First-principles data

Task: estimate the PBE result for orthorhombic H$_{6}$Si$_{2}$O [Imm2].
Answer: ΔH$_{f}$ -0.4 eV/atom